First-principles data

Crystal  System  Method  Remark  Height above the adsorbate-free surface's top heavy atom [Å]
bare NiAl(110)  F atom (in F5W; bonded to W, and to Al of the surface; F-W 2.12 Å, F-surface Al 1.83 Å) of reacted WF6 (split into F5W (on Al and Ni) and F (on Al)), coverage 1.08 per nm²  r2SCAN+rVV10  other products may be lower  2.1
H/Si(100)-(2×1) (1 ML, one H per dimer atom)  Cl atom (bonded to Ta; Cl-Ta 2.25 Å) of intact adsorbed TaCl5, coverage 0.85 × 10¹⁴ cm⁻²  r2SCAN+rVV10  -  5.4
amorphous Al2O3 with 7.2 F per nm²  Cl atom (bonded to Ti, and to Al of the surface; Cl-Ti 2.37 Å, Cl-surface Al 2.51 Å) of intact adsorbed TiCl4, coverage 0.90 per nm²  r2SCAN+rVV10  one small patch, and a learned potential made the glass; the surface is metastable, as it has a lower form; partly dissociated, with a bond stretched by over 18%; a bond of the surface opens  -0.9
bare CoSi2(111), ending in a Si-Co-Si trilayer  F atom (bonded to Ti; F-Ti 1.76 Å) of intact adsorbed TiF4, coverage 0.91 per nm²  r2SCAN+rVV10  -  3.0
OH-terminated m-ZrO2(-111) (4.5 bridging OH nm⁻²)  Mo atom (bonded to 2 O and 2 Cl, and to 2 O of the surface) of intact adsorbed MoO2Cl2, coverage 0.75 × 10¹⁴ cm⁻²  r2SCAN+rVV10  a bond of the surface opens  1.0
NH2- and NH-covered beta-phase Si3N4(0001) (6.0 and 6.0 per nm², respectively)  Cl atom (bonded to Si; Cl-Si 2.28 Å; one of 2 alike) of intact adsorbed Si2Cl6, coverage 0.67 × 10¹⁴ cm⁻²  r2SCAN+rVV10  -  1.7
pristine (010) facet of Pnma NiSi (smallest lattice constant b)  F atom (in C4F6, which has no bond to the surface; bonded to C; F-C 1.30 Å; one of 2 alike) of reacted octafluorocyclobutane (split into C4F6 (with no bond to the surface) and 2 × F (on Si)), coverage 0.89 × 10¹⁴ cm⁻²  r2SCAN+rVV10  the thin slab distorts; the surface is metastable, as it has a lower form; other products may be lower  3.2
bare TiN(100)  N atom (bonded to 2 C and Hf, and to Ti of the surface; N-C 1.46 Å, N-Hf 2.10 Å, N-surface Ti 2.39 Å) of intact adsorbed Hf(NMe2)4, coverage 0.86 per nm²  r2SCAN+rVV10  -  2.3
pristine ruthenium (0001) substrate  F atom (bonded to C, and to Ru of the surface; F-C 1.48 Å, F-surface Ru 2.24 Å) of intact adsorbed hexafluorobutadiene, coverage 0.99 × 10¹⁴ cm⁻²  r2SCAN+rVV10  -  2.1
pristine am-InGaZnO4 surface  F atom (bonded to Ga of the surface; F-surface Ga 1.75 Å) of reacted NF3 (split into NO (with O from the slab, on O), F (on In and Zn) and 2 × F (on Ga)), coverage 0.86 × 10¹⁴ cm⁻²  r2SCAN+rVV10  one small patch, and a learned potential made the glass; other products may be lower  -1.1
clean (110)-oriented RuAl surface  W atom (in Cl3W; bonded to 3 Cl, and to 2 Ru and 2 Al of the surface) of reacted WCl5 (split into Cl3W (on Al and Ru) and 2 × Cl (on Al and Ru)), coverage 1.00 × 10¹⁴ cm⁻²  r2SCAN+rVV10  other products may be lower  2.1
0.5 ML O(3-fold hollow)/Mo(110)-(2×1)  O atom (bonded to C, and to 2 Mo of the surface; O-C 1.30 Å, O-surface Mo 2.17 to 2.21 Å) of intact adsorbed W(CO)6, coverage 0.89 × 10¹⁴ cm⁻²  r2SCAN+rVV10  at best metastable, as a reacted form is lower  0.7
pristine rhodium (111) substrate  F atom (bonded to Mo; F-Mo 1.87 Å) of intact adsorbed MoF6, coverage 1.01 × 10¹⁴ cm⁻²  r2SCAN+rVV10  -  4.0
a-SiO2 with OH coverage of 4.1 nm⁻²  N atom (in C16H41HfN4; bonded to 2 C and Hf; N-C 1.45 to 1.46 Å, N-Hf 2.08 Å; one of 2 alike) of reacted Hf(NEt2)4 (turned into C16H41HfN4 (with H from the slab, on O)), coverage 0.34 × 10¹⁴ cm⁻²  r2SCAN+rVV10  one small patch, and a learned potential made the glass; the surface is metastable, as it has a lower form; other products may be lower  3.1
bare Ir(111)  Cl atom (bonded to Mo, and to Ir of the surface; Cl-Mo 2.72 Å, Cl-surface Ir 2.38 Å) of intact adsorbed MoO2Cl2, coverage 0.98 per nm²  r2SCAN+rVV10  partly dissociated, with a bond stretched by over 18%; at best metastable, as a reacted form is lower  2.4
bare MgO(100)  N atom (bonded to 2 C and Ti, and to Mg of the surface; N-C 1.46 Å, N-Ti 2.05 Å, N-surface Mg 2.32 Å; one of 2 alike) of intact adsorbed Ti(NMe2)4, coverage 0.71 per nm²  r2SCAN+rVV10  -  2.5